- potassium sodium gold oxide (K2Na3AuO4) [C2/m, #12], calcium substitutional on potassium, 1/6 substitution: r2SCAN0 (remark: doubtful: the k-mesh, or the interpolation on it, may be too coarse) calculated gap between the highest occupied and lowest unoccupied levels 0.631 eV
- ordered W0.5Mo0.5S0.5Te1.5 [P21/m, #11], ultrathin sheet, number of layers: 2: r2SCAN+rVV10 ionization potential (IP) 4.52 eV
- Rh-Cu-Zn compound RhCu4Zn5 [P4/mmm, #123], (110)-oriented surface, 4.2 Å thick film: BEEF-vdW (remark: doubtful) N(E) within ~0.2 eV of EF 0.425 states/eV per atom
- ordered Bi2Se2Te0.5S0.5 [C2/m, #12]: r2SCAN+rVV10 volume 29.6 Å³ per atom
- V2ZnN [P63/mmc], (10-10) surface, 5.0 Å film: PBEsol+DMFT calculated band gap 0.00 eV
- Fe-Pd compound Fe4Pd5 [I4/mmm, #139], (110)-oriented surface, 11.3 Å thick film: PET-OMat-S (machine-learned potential) surface energy per unit area 1.99 J m-2
- pyrite-type lead(IV) oxide, selenium substitutional on lead, 1/8 substitution: SevenNet-l3i5 (machine-learned potential) substitution energy E_sub 1.05 eV
- Ti-Mo-Ni compound Ti2MoNi9 [P4/mmm, #123], silver substitutional on nickel (site 3 of 4), 1/36 substitution: r2SCAN+rVV10 substitution energy E_sub 1.53 eV
- ordered Hf0.5Zr0.5S1.25Te0.75, ultrathin sheet: r2SCAN WF 5.12 eV
- TiCoAl [I4mm], Zr substituting for Ti, 1 in 9: LDA N(E) within ~0.4 eV of EF 0.965 states/eV per atom
- Sr-Ca-Au compound SrCa2Au3 [P4/mmm, #123], (110)-oriented surface, 7.7 Å thick film: HSE06 calculated band gap 0.00 eV
- iron cobalt phosphide (FeCoP4) [P2/m, #10], neutral phosphorus monovacancy (next to 1 Co, 2 Fe and 1 P), 24-atom supercell: PBEsol average outward displacement of the defect's nearest neighbors 0.136 angstrom, maximum atomic displacement in the host lattice 0.242 angstrom
- Hf2TiSnS4Se4 [C2/m, #12]: r2SCAN+D3(BJ) N(E) within ~0.4 eV of EF 0.147 states/eV per atom, energy relative to the composition-weighted average of HfTiS2Se2 and HfSnS2Se2 in their P2/m forms 21.65 meV per atom
- ordered Na0.5Li0.5TaS2(11-20) slab [P-3m1, #164], 8.3 Å thick film: mBEEF (remark: doubtful: it includes the strain energy of another functional's geometry) surface energy per unit area 1.37 J m-2
- cadmium zinc selenide (Cd2ZnSe3) [Cmc21, #36], (110)-oriented surface, 12.3 Å thick film: PBEsol+D3 ionization potential (IP) 5.77 eV
- Mo2S3Te [C2/m]: HSE06+D3 volume 19.6 Å³ per atom